Computed values

| compound | case | theory | remark | calculated mean energy of the second-lowest minority-spin Ge p level in the gap (above the valence band edge) [eV] | calculated bottom of the second-lowest minority-spin Ge p level in the gap (above the valence band edge) [eV] | calculated top of the second-lowest minority-spin Ge p level in the gap (above the valence band edge) [eV] | filling of the second-lowest minority-spin Ge p level in the gap [%] | share on Ge of the second-lowest minority-spin Ge p level in the gap [%] |
|---|---|---|---|---|---|---|---|---|
| Ge-substituted GaN (P63mc, N-site dopant fraction 6.25%, dopant concentration 2.7×10²¹ cm⁻³) | without spin-orbit coupling, periodic arrangement of neutral dopant atoms, undoped bulk r2SCAN cell dimensions | LAK on r2SCAN geometries | not checked against measurements; the valence band edge is ill-defined | 1.80 | 1.47 | 2.35 | 31 | 33 |